When a Zn atom (bonded to 3 O and 1 H; to 4 O without the defect; 1.75 Å from the defect) at an O vacancy holding one H (charge -1; as H on metal; the missing O was bonded to 1 In and 3 Zn; nearest metals Zn at 1.7 Å, Zn at 1.9 Å, Zn at 2.6 Å, In at 3.1 Å and Ga at 3.3 Å) in a-InGaZnO₄ is calculated with HSE06 on r²SCAN geometries (remark: such values missed their lab check; a learned potential made the glass; metals trap two of the electrons, and in HSE06 such forms are almost never as stable as charge +1), the C_Q(⁶⁷Zn) is 24.0 MHz. When gaseous Ta(NtBu)H2 (name: (tert-butylimido)dihydridotantalum) is calculated with B2GP-PLYP-D3(BJ)//ωB97X-D3(BJ) (remark: not checked against measurements), the vertical ionization energy is 7.19 eV, the adiabatic IP is 6.80 eV and the EA_v is 0.52 eV. We ran r²SCAN-D4/SMD//B3LYP-D4 with no outer waters on the aqueous conversion of [Ti(C2O4)(OH)3(H2O)]⁻ (distorted octahedral, singlet, ligand bound by 2 carboxyl O) to [Ti(C2O4)(OH)3]⁻ (trigonal bipyramidal, singlet, ligand bound by 2 carboxyl O) (balanced by liquid water; ligand, in any protonation state: oxalate) (remark: not checked against measurements) and found that its standard Gibbs energy difference (products − reactants) at 25 °C is 5.4 kJ/mol. We ran RPBE//rev-vdW-DF2 on the reaction SiHI* → SiI* + H* on Si-terminated IrSi(011) (axes b < a < c) (remark: the saddle has no imaginary mode on a rigid slab) and found that its barrier height from the adsorbed reactant to the transition state is 0.38 eV. When the reaction Mo(CH3NCH2)(N(CH3)2)* → Mo(N(CH3)2)* + CH3NCH2* on Mo(111) is calculated with RPBE//rev-vdW-DF2, the barrier height from the adsorbed reactant to the transition state is 0.48 eV. We ran DFT-PBEsol on aluminum-doped Hf₀.₅Zr₀.₅O₂, monoclinic P21/c polymorph, 12.5% cation-site substitution, 3.12% of O sites vacant as compensation (polar-phase (001) in-plane lattice, ε∥ = +2%, this phase in its lowest-energy epitaxial orientation, single quasirandom Hf₁₄Zr₁₄Al₄O₆₂ supercell) (remark: not checked against measurements) and found that its calculated energy gap (counting any defect levels) is 3.76 eV. When CCO adsorbed on Rh(111) is calculated with rev-vdW-DF2, the sum of net atomic Bader charges over the adsorbate is -0.33 e, the Δφ on adsorption at 1.01 nm² per adsorbate is 0.03 eV and the highest harmonic wavenumber of the adsorbate is 2076 1/cm. We ran CCSD(T)//ωB97X-D3(BJ) on the gas-phase dissociative ionization e⁻ + SiF(OSiH3) → Si(OSiH3) + F⁺ + 2 e⁻ (remark: not checked against measurements) and found that its thermodynamic threshold energy at 0 K is 23.88 eV.